Formula	Case	Functional	Remark	Normal stress (at 14.25% strain) [GPa]	Normal stress (at 15% strain) [GPa]
Σ7 (321)[-111] symmetric tilt grain boundary in fcc Cu	uniaxial strain along the GB normal at 0 K with no lateral strain, 50-site bicrystal supercell, shortest dimension 4.4 Å, 12 Å between GBs, E_cut = 450 eV, zero strain at the clean bicrystal length, positive in tension	r²SCAN	not fully relaxed	10.7	9.5